Within PBEsol ΔSCF on r2SCAN+rVV10 geometries, a Xe atom (no bond to the surface) of reacted XeF2 (split into Xe (with no bond to the surface) and 2 × F (on Si)) on H-terminated Si(100)-(2×1) (one H per dimer atom) (coverage = 0.85/nm2) (remark: its lab check passed, but had no case like this; other products may be lower) is found to have a core-level Xe 3d5/2 binding energy (from the vacuum level of the adsorbate-free surface, calibrated to one measured line) of 675.11 eV.
An unsupported 1.35-nm-thick nanosheet with (100) faces, made of cubic Ir (Fm3̄m, #225) (7 atomic layers thick, [001] transport direction, T = 300 K) was studied in PBEsol on rescaled r2SCAN geometries (remark: not checked against measurements), where its ballistic conductance per width equals 30.2 G₀/nm, its ballistic conductance per cross-sectional area equals 1.74 ×10¹⁵ S/m², its ratio to the bulk's ballistic conductance per area equals 0.847 and its ratio to the bulk's conductivity (at the same constant relaxation time) equals 0.672.
A fluorine atom occupying an oxygen lattice site adjacent to an arsenic atom occupying a silicon lattice site in low quartz (SiO₂) (charge -1, spin 1/2, about C1 symmetry, nucleus: Si with 4 O at 1.60 to 1.63 Å, 3.0 Å from the atom with the most spin) was studied in DD-PBE0 on HSE06 geometries (remark: this charge is never the stable one; the isotropic part lacks core polarization), where its isotropic ²⁹Si hyperfine coupling a equals -9.91 MHz and its axial ²⁹Si hyperfine coupling b (A∥ = a + 2b) equals -0.96 MHz.
A Ga atom (bonded to 4 O; 3.32 Å from the defect) at an O vacancy (charge 0; the missing O was bonded to 1 In and 2 Zn; nearest metals In at 2.0 Å, Zn at 2.2 Å, Zn at 2.6 Å, Ga at 3.1 Å and Ga at 3.3 Å) in amorphous InGaZnO4 of low density (4.75 g/cm³) was studied in r2SCAN meta-GGA (remark: such values missed their lab check; a learned potential made the glass; includes a lasting rearrangement of the glass), where its quadrupole coupling C_Q of ⁷¹Ga equals 18.4 MHz and its field-gradient asymmetry η equals 0.48.
Within binary-encounter-Bethe (BEB) theory on Hartree-Fock orbitals with an ωB97M-V threshold, gaseous SiCl2(OH)2 (name: dichlorodihydroxysilane) (remark: not checked against measurements) is found to have an electron-impact ionization rate coefficient (Maxwellian electrons, kT = 2 eV) of 1.1e-16 m³/s, an electron-impact ionization rate coefficient (Maxwellian electrons, kT = 3 eV) of 1.2e-15 m³/s, an electron-impact ionization rate coefficient (Maxwellian electrons, kT = 5 eV) of 1.1e-14 m³/s and an electron-impact ionization rate coefficient (Maxwellian electrons, kT = 10 eV) of 6.6e-14 m³/s.
Within optB88-vdW//rev-vdW-DF2, pyrite-type NiP₂ (remark: not checked against measurements) is found to have a harmonic enthalpy of formation at 298 K (from solid Ni and black phosphorus) of -0.386 eV/atom.
Within transition-state theory on rev-vdW-DF2//r2SCAN+rVV10, the reaction OH* + Hacac → acac* + H2O (Hacac = acetylacetone (enol)) on a-HfO₂ with a surface OH coverage of 6.7 per nm² (at a gas pressure of 10 Pa, in a 1.19 nm² simulation cell) (remark: not checked against measurements; one patch of a glass that a learned potential made) is found to have a Arrhenius activation energy of desorption of the gaseous product (250 °C) of 0.50 eV and a log10 of the rate constant of desorption of the gaseous product in s⁻¹ (250 °C) of 11.5.
monoclinic P21/c ZrO₂ with 3.12% Sn substitution on the cation sublattice and 3.12% uncompensated vacancies on the O sublattice (zero external stress, random alloy modelled by one Zr₃₁SnO₆₂ SQS) was studied in r2SCAN meta-GGA (remark: not checked against measurements), where its shortest edge of the pseudocubic cell equals 5.153 Å, its middle edge of the pseudocubic cell equals 5.204 Å and its longest edge of the pseudocubic cell equals 5.351 Å.
Within rev-vdW-DF2, Rh(CO)₃* dissociation into Rh(CO)₂* and CO* on Rh(111) (remark: this method puts whole depositions too far uphill) is found to have a reaction energy (each species adsorbed separately) of -0.18 eV.
the HF adsorption complex on Si₀.₅Ge₀.₅(100)-(2x1) at an chlorine coverage of one atom per dimer atom (molecular adsorption, coverage 0.82 nm⁻²) was studied in rev-vdW-DF2//r2SCAN+rVV10 (remark: not checked against measurements; one random arrangement of the alloy), where its adsorption energy (negative if bound) equals -0.32 eV.
Within ωB97M-V//ωB97X-D3(BJ), the gas-phase H-loss channel [BH₂(SiH₃)]⁺ → [BH(SiH₃)]⁺ + H (remark: not checked against measurements) is found to have a dissociation energy at 0 K of 2.20 eV.
Within r2SCAN+rVV10 with HSE06 band edges, an antimony atom occupying a phosphorus lattice site in zinc-blende InP (F4̄3m, #216) is found to have an only stable charge of 0.00 e.
Within r2SCAN+rVV10//PBE0-D3(BJ), the gas-phase reaction AlH2(Me-amd) → AlH + HMe-amd (HMe-amd: N,N'-dimethylacetamidine, Me-amd: N,N'-dimethylacetamidinate) (remark: not checked against measurements) is found to have a reaction enthalpy at 298 K of 334.8 kJ/mol.
Within r2SCAN meta-GGA, an aluminum atom occupying a titanium lattice site in tetragonal Ti₂CN (I4₁/amd, #141) (ordered phase of the alloy) (remark: not checked against measurements) is found to have a solution energy (against bulk Al and bulk Ti) of 2.25 eV.
Within ωB97M-V//ωB97X-D3(BJ), Cl⁺ fragment ion production via e⁻ + CH₂ClCH₂Cl → CH₂ClCH₂ + Cl⁺ + 2e⁻ in the gas phase (parent molecule: 1,2-dichloroethane) is found to have a thermochemical threshold energy at 0 K of 16.56 eV.
Within r2SCAN+rVV10, Mo_3 on single-layer WSe₂ (not reacted with the substrate) (remark: this method missed its lab check; the flat form isn't level) is found to have an energy of the heaped or upright form less the flat-lying form of -0.16 eV.
Within r2SCAN meta-GGA, a Zn atom (bonded to 4 O at 1.86 to 2.06 Å) in amorphous multicomponent oxide with In, Ga and Zn cations in a mole ratio of 1:1:2 (defect-free quenched configuration #6) (remark: such values missed their lab check; a learned potential made the glass) is found to have a quadrupole coupling C_Q of ⁶⁷Zn of -26.5 MHz and a field-gradient asymmetry η of 0.13.
Off-center Zr on the Co site in cubic cobalt silicide (CoSi₂) (Fm3̄m, #225) was studied in DFT (PBEsol) (remark: not checked against measurements), where its formation energy relative to that of Zr's most stable site (extreme Co-rich limit, where a native defect costs no energy) equals 1.63 eV, its formation energy relative to that of Zr's most stable site (extreme Si-rich limit, where a native defect costs no energy) equals 0.65 eV and its formation energy relative to that of Zr's most stable site (chemical potentials midway between their two extremes) equals 1.08 eV.
Within HSE06 hybrid DFT, V_S–C_S vacancy–substitution complex, coplanar, in isolated monolayer 2H-WS₂ (remark: not checked against measurements) is found to have a binding energy (positive if they attract) (between neutral defects) of -0.06 eV.
the reaction SiBrCl3* → SiCl3* + Br* on Si-terminated C54-TiSi2(111) was studied in harmonic transition-state theory on r2SCAN+rVV10//rev-vdW-DF2 (remark: the same calculation in rev-vdW-DF2 missed its lab check on barriers), where its log10 of the forward rate constant in s⁻¹ (200 °C) equals 6.6, its log10 of the forward rate constant in s⁻¹ (300 °C) equals 7.6, its log10 of the forward rate constant in s⁻¹ (400 °C) equals 8.4, its log10 of the backward rate constant in s⁻¹ (300 °C, per site at unit coverages) equals 0.3 and its log10 of the reaction probability per collision from the gas (300 °C) equals -5.7.
Within r2SCAN ΔSCF on r2SCAN+rVV10 geometries, a surface Y atom (bonded to 5 O, and to O of the adsorbate; 1.0 Å below the adsorbate-free surface's top heavy atom) beside reacted MoO2Cl2 (split into ClMoO2 (on O and Y) and Cl (on Y)) on (111)-oriented bixbyite Y₂O₃ with a bare surface (coverage = 0.52/nm2) (remark: its lab check passed, but had no case like this; its calibration, in a metal, may not carry over; other products may be lower; less sure for a transition metal in a compound) is found to have a core-level Y 3d5/2 binding energy (from the vacuum level of the adsorbate-free surface, calibrated to one measured line) of 161.22 eV.
An O atom (bonded to 1 Ga and 2 Zn; to 1 Ga and 3 Zn without the defect; 2.98 Å from the defect) at interstitial H (charge -1; as a hydroxyl; nearest metals Zn at 2.4 Å, Zn at 2.5 Å, Zn at 2.6 Å, Zn at 2.8 Å and Ga at 2.8 Å) in amorphous gallium-zinc oxide (2:1 Ga:Zn) was studied in r2SCAN meta-GGA (remark: such values missed their lab check; a learned potential made the glass; metals trap two of the electrons, and in HSE06 such forms are almost never as stable as charge +1; includes a lasting rearrangement of the glass), where its quadrupole coupling C_Q of ¹⁷O equals 4.79 MHz and its field-gradient asymmetry η equals 0.55.
tetragonal (P42/nmc) Hf0.5Zr0.5O2 with Al on 3.12% of the cation sites and F on 1.56% of the anion sites (stress-free, one quasi-random Zr16Hf15AlO63F cell) was studied in r2SCAN meta-GGA (remark: the same calculation in r2SCAN+rVV10 missed its lab check; the tetragonal cell is distorted, and is tetragonal only on average; functionals disagree widely), where its mean static permittivity (at fixed strain) equals 34.3, its lowest principal static permittivity (at fixed strain) equals 18.4, its middle principal static permittivity (at fixed strain) equals 41.3 and its highest principal static permittivity (at fixed strain) equals 43.2.
Within r2SCAN+rVV10, a C atom (bonded to 2 H, C and S) of intact adsorbed BuSH on bare Ru(0001) (coverage 0.99 per nm²) (remark: at best metastable, as a reacted form is lower) is found to have a bond length C-H of 1.09 Å, a bond length C-C of 1.52 Å, a bond length C-S of 1.85 Å and a height above the adsorbate-free surface's top heavy atom of 3.2 Å.
Within HSE06 on r2SCAN+rVV10 geometries, a vacuum-separated ZrO₂ (110) slab containing 8 cation layers and constructed from the monoclinic structure (space group P21/c) (pristine surfaces, 2D lattice optimized, areas of the initial as-cut cell) (remark: not checked against measurements) is found to have a surface energy (mean of both faces) of 1.33 J/m2, an energy relative to the bulk monoclinic (P21/c) phase of 400.5 meV per cation and a magnitude of the difference between its faces' vacuum levels of 0.00 eV.
e + ZrF₃(OH) → OH + ZrF₃+ + 2e (dissociative ionization, gas phase) was studied in r2SCAN-D4//ωB97X-D3(BJ) (remark: not checked against measurements), where its thermochemical threshold energy at 0 K equals 13.27 eV.
an amorphous Si₂N₂O surface (NH₂: 1.7 nm⁻², OH: 3.4 nm⁻², NH: 3.4 nm⁻²) with adsorbed CF₂ (molecular adsorption, coverage 0.85 nm⁻²) was studied in HSE06-D3//r2SCAN+rVV10 (remark: not checked against measurements; one small patch, and a learned potential made the glass; the surface is metastable, as it has a lower form; at best metastable, as a reacted form is lower in r2SCAN+rVV10), where its adsorption energy (negative if bound) equals -0.79 eV.
Within r2SCAN+rVV10 with PBEsol's Born charges and ε∞, rutile TiO2 with 1 Hf for Ti in 8 formula units ((101) film clamped to the lattice of RuO2, space group P-1, the ideal rutile cell's axes, single domain at 0 K and fixed strain) (remark: this method missed its lab check; a very soft mode makes the permittivity uncertain normal to the film; for one orientation of the dopants; undoped rutile TiO2 comes out much too soft) is found to have a lowest principal static permittivity of 107, a middle principal static permittivity of 147 and a highest principal static permittivity of 450.
The band of the Al-N stretch of N bonded to Al and two C (mixed with the motion of the slab's own bonds; one mode per cell) at the reacting site after the step SiMe3(NMe2) → SiMe3* + NMe2* on clean α-Al₂O₃(0001) surface (cell area 1.4 nm²) was studied in rev-vdW-DF2 (remark: the product may have lower forms), where its mean length of the stretching bonds equals 1.829 Å.
Within HSE06 ΔSCF on r2SCAN geometries, an O atom (of a hydroxyl; neighbours Zn at 2.00 Å (which has 4 O), In at 2.28 Å (5 O), In at 2.42 Å (3 O); H at 0.979 Å; 0.98 Å from the defect) at interstitial H (charge -1; as a hydroxyl; nearest metals Zn at 2.5 Å, Zn at 2.6 Å, In at 2.7 Å, In at 2.8 Å and Zn at 2.9 Å) in amorphous multicomponent oxide with In, Ga and Zn cations in a mole ratio of 1:1:4 (remark: a learned potential made the glass; it may ionize in a larger cell; metals trap two of the electrons, and in HSE06 such forms are almost never as stable as charge +1; without the cell's charged background, about 0.2 eV higher per unit of positive charge) is found to have a core-level O 1s binding-energy shift (relative to its element's mean in the defect-free film) of 1.63 eV.
An N atom (bonded to 2 H, and to Si of the surface) of intact adsorbed NH2 on pristine NiSi(010) in the Pnma setting with b as the smallest lattice parameter (coverage = 0.89/nm2) was studied in RPBE ΔSCF on r2SCAN+rVV10 geometries (remark: its lab check passed, but had no case like this; the thin slab distorts; the surface is metastable, as it has a lower form), where its core-level N 1s binding energy (from the Fermi level, calibrated to one measured line) equals 397.91 eV.
Within HSE06 ΔSCF on r2SCAN geometries, a metal with a share of the trapped electrons at an O vacancy (charge 0) in amorphous In-Ga oxide (In:Ga = 3:1) (remark: not checked against measurements; a learned potential made the glass; some sites may ionize in a larger cell; some sites aren't minima in HSE06; some sites include a lasting rearrangement of the glass) is found to have a core-level In 3d binding-energy shift (relative to its element's mean in the defect-free film, mean over the 5 sites where it's bonded to 5 O) of -0.35 eV.